Computed values

According to LDA, Zn2Cd3STe4 in Cm, monoclinic has a directionally averaged hole effective mass (harmonic mean) of 0.139 m_0.
At the LDA level, GaAl2PAs2 in Imm2, orthorhombic (+6.75% shear deformation between [100] and [001]) shows a directionally averaged hole effective mass (harmonic mean) of 0.230 m_0, an E(ε) − E(0) of 17.53 meV atom⁻¹ and a shear stress component of 3.855 GPa.